First-principles data

C-type Y2O3, Si(Y)–Ca(Y) complex, charge -1, spin 1/2, on the Y site with 6 O at a mean 2.28 Å and the Y site with 6 O at a mean 2.28 Å, about C1 symmetry, nucleus: Si with 4 O at 1.66 to 1.70 Å, part of the defect, 3.75 Å from the atom with the most spin / HSE06 (remark: this charge is never the stable one; the isotropic part lacks core polarization) / smallest-magnitude principal value of the ²⁹Si hyperfine tensor -19.3 MHz / ²⁹Si principal hyperfine coupling constant (intermediate in magnitude) -19.5 MHz / ²⁹Si HF tensor principal value Aii (largest in magnitude) -21.5 MHz
4H-SiC, Ca(C), substitutional 2b site bonded to 4 Si, mean bond length at the site 1.88 Å, chemical-potential limit that minimises the formation energy, μ_Ca − μ_Ca(elemental) = -0.63 eV, μ_C − μ_C(elemental) = -0.03 eV / r²SCAN with HSE06 band edges (remark: not converged with the cell's size; the defect may not keep this charge in a larger cell; an unsure finite-size correction; not checked against measurements) / formation energy at the VBM for charge state +6 6.92 eV / formation energy at the VBM for charge state +5 6.26 eV